First-principles data

Q: What does r²SCAN give for gold indium silicide (Au$_4$In$_2$Si) (space group P2$_1$/m)?
A: The spectral width of the indefinite-permittivity range is 0.00 eV and the mean imaginary dielectric constant ε₂ due to interband transitions at wavelengths of 800 to 2500 nm is 60.

Task: estimate the HSE06 result for mercury cadmium telluride (HgCdTe$_2$) (space group R3m).
Answer: calculated bandgap 0.59 eV

Q: What does r2SCAN+rVV10 give for (O$_2$)PdF$_5$ (space group P1)?
A: The shear modulus is 15.4 GPa, the Young modulus is 39.0 GPa, the Poisson's ratio ν is 0.27, the density is 3.83 g/cm³, the modulus of hydrostatic compression is 24.4 GPa and the universal elastic anisotropy index is 4.0.

Q: What does r2SCAN+rVV10 give for Rb$_2$ZrSeS$_2$ (space group Cmcm)?
A: The ΔH$_f$ is -1.71 eV atom⁻¹.

Task: estimate the r²SCAN result for SrBi2ScO6 (space group R3).
Answer: saturation magnetisation μ_0M_s 0.075 T and DOS spin polarization at E$_F$ 34 %

Q: What does r2SCAN+U give for strontium cerium plutonium oxide (Sr$_2$CePuO$_6$) (space group P2$_1$/c)?
A: The saturation magnetisation μ_0M_s is 0.29 T.

Task: estimate the r²SCAN result for La6CoCu2 (space group P21/c).
Answer: number of electrons in occupied 5d states per La atom 2.3, occupied La 5d band centre relative to E$_F$ -1.36 eV, number of electrons in occupied 4f states per La atom 0.1, occupied La 4f band centre relative to E$_F$ -1.28 eV, number of electrons in occupied 3d states per Co atom 7.9 and occupied Co 3d band centre relative to E$_F$ -1.97 eV

Q: What does r2SCAN+U+rVV10 give for potassium chromium chloride (K$_2$CrCl$_6$) (space group Fm$\bar{3}$m)?
A: The ΔH$_f$ is -1.62 eV atom⁻¹.

Q: What does r2SCAN+U give for CaNi$_3$(CO$_3$)$_4$ (space group R32)?
A: The B/G ratio is 2.77, the speed of sound (longitudinal) is 7.09 km s⁻¹, the shear wave velocity is 3.50 km s⁻¹, the average sound speed v$_{avg}$ is 3.93 km s⁻¹, the T$_{Debye}$ is 543 K and the minimum lattice thermal conductivity κ$_{min}$ is 1.7 W/m-K.

Task: estimate the r²SCAN result for Ti$_4$BTe$_2$ (space group I4/m).
Answer: number of electrons in occupied 3d states per Ti atom 3.0, occupied Ti 3d band centre relative to E$_F$ -1.83 eV, number of electrons in occupied 2p states per B atom 2.6, occupied B 2p band centre relative to E$_F$ -3.36 eV, number of electrons in occupied 5s states per Te atom 1.7 and occupied Te 5s band centre relative to E$_F$ -12.76 eV

Q: What does r2SCAN+U give for iron protactinium vanadium oxide (Fe$_2$PaVO$_8$) (space group I$\bar{4}$m2)?
A: The E$_{hull}$ is 305 meV atom⁻¹, the density is 6.02 g/cm³ and the energy of formation including the spin-orbit interaction is -2.249 eV atom⁻¹.

Q: What does r²SCAN give for hafnium tungsten boride (HfWB$_2$) (space group Amm2)?
A: The DOS at E$_F$ is 0.15 per eV per atom.